hexagonal TaCu₂ in P6/mmm, (11-20) slab, 8.4 Å film / r2SCAN+SOC / surface energy 2.44 J/m2
TiMoC, (110) film, about 8 Å thick, with Hf for the outermost Ti / MVS / work function 3.12 eV
orthorhombic Y₃Si in Pnma, neutral Y monovacancy (3-fold site), 32-atom cell, Y-rich / PET-OMAD-S (machine-learned potential) / defect formation energy 2.08 eV
TaCo8 in I4/mmm, (110) surface, 10.6 Å film / r2SCAN+rVV10 / density of states within about 0.2 eV of the Fermi level 0.686 states/eV per atom / spin polarisation near the Fermi level -41.17 % / largest spin moment on one atom 1.834 μB